| Crystal | Symmetry | Method | Remark | ΔE_mix vs. P4/nmm UNCl and P4/nmm UNI [meV/atom] |
|---|---|---|---|---|
| U4N4I3Cl | I4mm | PBEsol | doubtful: the cell and its end members may not have kept one structure | 6.232 |